* monoclinic HfO2(-111) chlorinated to 2.3 Cl/nm² at terminal sites and 6.9 Cl/nm² at bridging sites, reaction Mo(PhEt)2 → Mo(PhEt)* + PhEt (Mo(PhEt)2 = bis(ethylbenzene)molybdenum), in-plane cell area 1.31 nm²: r2SCAN+rVV10 (remark: includes the strain of a crowded layer) length of the new Mo-Cl bond in the product 2.48 Å